* Cl-doped Σ7 (321)[-111] symmetric tilt grain boundary in fcc Ir, Ir-site substitution, d = 1.4 Å from the GB plane, GB area per solute 0.83 nm²: r2SCAN (remark: this method missed its lab check) segregation energy ΔE_seg from a bulk Ir substitutional site (negative if bound) -1.46 eV